First-principles data

According to rVV10, MnNiCl6 in P-31m has a highest spin moment of any atom of 2.722 μB.
At the HSE06 hybrid DFT level, a rhenium atom occupying a selenium lattice site (site 2 of 2) in gamma-gallium selenide in No. 160 (1 out of 14) (remark: doubtful: differences from other cells or methods may come from unequal k-meshes, smearings or other settings) shows a highest spin moment of any atom of 2.794 μB.
At the r²SCAN+D3(BJ) level, hexagonal VMo2NbSe8 in No. 187 shows a highest spin moment of any atom of 1.129 μB.
At the HSE06 hybrid DFT level, tetragonal ZnMnAsO in No. 129 shows a highest spin moment of any atom of 4.011 μB.
According to HISS, monoclinic LiLa2MoO6 in No. 14 has a highest spin moment of any atom of 0.591 μB.
At the r²SCAN+rVV10 level, a chlorine atom occupying an oxygen lattice site (next to 1 Co, 1 Cu and 2 Ni) in orthorhombic CuCoNiO4 in No. 74 (1 out of 16) (remark: doubtful: the cells may be in different spin or electronic states, so their differences needn't come from the stated change) shows a highest spin moment of any atom of 1.210 μB.
At the DFT (PBEsol) level, a copper atom occupying a nickel lattice site in beta-nickel oxalate (1 out of 4) (remark: not the ground state; doubtful) shows a highest spin moment of any atom of 1.563 μB.
According to DFT (PBEsol), an arsenic atom occupying a sulfur lattice site in trigonal Ba2SH2 in No. 164 (1 out of 6) (remark: doubtful: two programs disagree under PBEsol) has a highest spin moment of any atom of 0.522 μB.
According to TM, TbNbO4 in C2/c has a highest spin moment of any atom of 5.793 μB.
At the rVV10 level, a sheet of rhombohedral VP2S6 in No. 146 (2-layer stack) shows a highest spin moment of any atom of 1.170 μB.
At the HSE06 hybrid DFT level, M-europium orthotantalate shows a highest spin moment of any atom of 5.962 μB.
At the HISS level, the (100) facet of orthorhombic BaY2NiO5 in No. 71 (5.6 Å thick film) (remark: not the ground state) shows a highest spin moment of any atom of 1.734 μB.